PBE+U run on RhFe2O4 (space group Fd-3m, #227) finished: net magnetic moment μ = 1.00 μB/atom
DFT-LDA run on GaBNAs (space group P-6m2, #187) finished: hole eff. mass (directional harmonic avg.) = 0.182 m_0
PBE+D3 run on ordered InP0.5Sb0.5 (space group R3m, #160) (remark: doubtful: it includes the strain energy of another functional's geometry) finished: E_f = -0.14 eV atom⁻¹
DFT (PBEsol) run on ordered CdSe0.625Te0.375 (space group P3m1, #156), (0001) plane strained biaxially by -1% finished: perpendicular strain ε⊥ along the (0001) normal = 0.906 %
DFT (r2SCAN) run on Ga2AlSb3S9, two-dimensional crystal (remark: doubtful) finished: ionization potential (IP) = 6.10 eV
DFT (PBEsol) run on Sn2Ti4CN (space group P-3m1, #164) finished: density of states N(E) averaged over approximately EF ± 0.2 eV = 0.596 states/eV per atom
PET-MAD-S 1.6 (machine-learned potential) run on ordered Hf0.4Ti0.6N (space group I4/mmm, #139), +2.25% uniaxial deformation along [100], cell otherwise fixed finished: total energy per atom referenced to zero strain = 6.685 meV/atom, uniaxial tensile stress (negative in compression) = 8.849 GPa
DFT (PBEsol) run on CaCl2 (space group P42/mnm), at 1.5 GPa finished: hole eff. mass (directional harmonic avg.) = 1.999 m_0
revPBE run on SnRuSr2O6 (space group C2/m, #12) finished: density of states N(E) averaged over approximately EF ± 0.2 eV = 0.502 states/eV per atom, DOS spin polarization near EF = -99.94 %, maximum atom-resolved spin moment = 1.292 Bohr magnetons
DFT (PBEsol) run on ZrNb3C4 (space group R-3m) finished: density of states N(E) averaged over approximately EF ± 0.2 eV = 0.323 states/eV per atom
DFT (PBE) run on HFeO2 (space group Pnma, #62) finished: calculated bandgap = 0.00 eV
DFT-LDA run on ordered In0.75Ga0.25 (space group Fm-3m, #225) (remark: doubtful: the k-mesh, or the interpolation on it, may be too coarse) finished: density of states N(E) averaged over approximately EF ± 0.2 eV = 0.465 states/eV per atom, avg. Fermi velocity vF = 9.354 10⁵ m/s
DFT (r2SCAN) run on NbSiC2 (space group P6_3mc, #186) (remark: doubtful: it includes the strain energy of another functional's geometry) finished: E_f = 0.03 eV atom⁻¹
DFT (r2SCAN) run on MnSe2O6 (space group P2_1/c, #14) finished: maximum atom-resolved spin moment = 2.900 Bohr magnetons
SevenNet-l3i5 (machine-learned potential) run on Sn5Si7 (space group P3m1, #156) finished: Hill-averaged shear modulus GH = 26.33 GPa, E_Hill = 68.67 GPa, C11 = 93.45 GPa, C12 = 37.91 GPa, C13 = 39.82 GPa, C33 = 103.7 GPa
DFT (r2SCAN) run on SiGe3O8 (space group C2), +2% uniaxial strain along [100] finished: effective mass of electrons = 0.50 m_0
DFT (PBE) run on SrPbSn2O6 (space group I-42m), -0.5% uniaxial strain along [110] finished: hole eff. mass (directional harmonic avg.) = 1.474 m_0, total energy per atom referenced to zero strain = 0.244 meV/atom, uniaxial tensile stress (negative in compression) = -0.936 GPa
optB88-vdW run on W3Ta2Ge2Si8 (space group Fmm2, #42), (001) plane strained biaxially by +3% finished: density of states N(E) averaged over approximately EF ± 0.4 eV = 0.264 states/eV per atom
DFT (r2SCAN) run on LuYAl2O6 (space group Pmma), Pmma order with 67% unlike pairs finished: effective mass of electrons = 0.78 m_0
DFT (r2SCAN) run on Ba2TiPbO6 (space group P4/mmm), at 10 GPa finished: calculated Eg (direct) = 1.150 eV
TPSS run on 1T-SnSSe (remark: doubtful: it includes the strain energy of another functional's geometry) finished: E_f = -0.39 eV atom⁻¹
MACE-MPA-0 (machine-learned potential) run on antifluorite Rh2P (remark: without LO-TO splitting) finished: highest-frequency Γ mode without LO–TO splitting = 320 cm-1
r2SCAN+D3(BJ) run on CsKTeCl6 (space group F-43m), +3% biaxial strain in the (111) plane (remark: doubtful) finished: effective mass of electrons = 0.73 m_0
rev-vdW-DF2 run on ScGe2SbTe5 (space group P3m1, #156) finished: E_f = -0.41 eV atom⁻¹
SevenNet-l3i5 (machine-learned potential) run on Sn4RuLi (space group I4/mcm, #140) finished: E_f = -0.25 eV atom⁻¹
DFT (PBE) run on HfZrPb2O6 (space group Pmm2, #25) finished: E_f = -2.54 eV atom⁻¹
DFT (PBE) run on CoCaO2 (space group P4/mmm, #123), ε_[100] = -2%, uniaxial finished: volume per atom = 11.7 Å³/atom
hybrid DFT (HSE06) run on Hg4SeSTe2 (space group P4/mmm, #123) finished: calculated bandgap = 0.00 eV
r2SCAN+D3(BJ) run on sulphotsumoite (Bi3Te2S), (0001) plane strained biaxially by -2.4% finished: volume per atom = 31.7 Å³/atom
DFT (r2SCAN) run on Cr2MoN3 (space group Immm) (remark: doubtful) finished: net magnetic moment μ = 0.72 μB/atom
PBE+U run on FeLiS2O8 (space group C2/m, #12) finished: net magnetic moment μ = 0.42 μB/atom
rev-vdW-DF2 run on InCrBr3 (space group P21/c), -1% biaxial strain in the (001) plane finished: net magnetic moment μ = 0.80 μB/atom